Calculated properties

r²SCAN+U predicts that Fe2(OH)3Cl (iron(II) hydroxychloride) in C2/m, no. 12 has a N_v at 300 K of 1.1e+21 per cm³, an energy separation to the next valence band of the same spin of 0.34 eV and a ΔE to VB top of opposite spin of 0.36 eV.
r²SCAN+U+rVV10 gives Br5CuKV in C2/c, no. 15 a N_v at 300 K of 1.6e+19 per cm³, an energy separation to the next valence band of the same spin of 0.07 eV and a ΔE to VB top of opposite spin of 0.24 eV.
r²SCAN+U predicts that Mg30MnO32Sr in P4/mmm, no. 123 has a N_v at 300 K of 5.9e+20 per cm³, an energy separation to the next valence band of the same spin of 0.14 eV and a ΔE to VB top of opposite spin of 1.94 eV.
r²SCAN+U gives CoGdKO3 in Cmcm, no. 63 a N_v at 300 K of 1.2e+20 per cm³, an energy separation to the next valence band of the same spin of 0.24 eV and a ΔE to VB top of opposite spin of 0.56 eV.
r²SCAN+rVV10 gives K2TaCl6 (potassium hexachlorotantalate(IV)) in Fm-3m, no. 225 a N_v at 300 K of 4.1e+20 per cm³.
r2SCAN predicts that Li6O6Re in P-1, no. 2 has a N_v at 300 K of 1.5e+20 per cm³, an energy separation to the next valence band of the same spin of 2.56 eV and a ΔE to VB top of opposite spin of 2.43 eV.
r²SCAN+rVV10 predicts that Na3Pu2ScSe6 in C2/m, no. 12 has a N_v at 300 K of 1.2e+19 per cm³, an energy separation to the next valence band of the same spin of 0.22 eV and a ΔE to VB top of opposite spin of 1.33 eV.
r²SCAN+U gives F6Li2MgMn in R3, no. 146 a N_v at 300 K of 2.9e+21 per cm³, an energy separation to the next valence band of the same spin of 0.00 eV and a ΔE to VB top of opposite spin of 2.90 eV.
r²SCAN+U+rVV10 predicts that Br7Fe2K2 in P-1, no. 2 has a N_v at 300 K of 4.9e+20 per cm³, an energy separation to the next valence band of the same spin of 0.13 eV and a ΔE to VB top of opposite spin of 0.44 eV.
r²SCAN+U+rVV10 gives Br8CrNa5 in Cmmm, no. 65 a N_v at 300 K of 4.5e+20 per cm³, an energy separation to the next valence band of the same spin of 0.00 eV and a ΔE to VB top of opposite spin of 0.01 eV.
r²SCAN+U gives H3O8VY3 in P21/m, no. 11 a N_v at 300 K of 1.2e+21 per cm³, an energy separation to the next valence band of the same spin of 0.00 eV and a ΔE to VB top of opposite spin of 1.92 eV.
r2SCAN gives Rb3GdF6 in C2 a N_v at 300 K of 2.7e+21 per cm³, an energy separation to the next valence band of the same spin of 0.00 eV and a ΔE to VB top of opposite spin of 0.76 eV.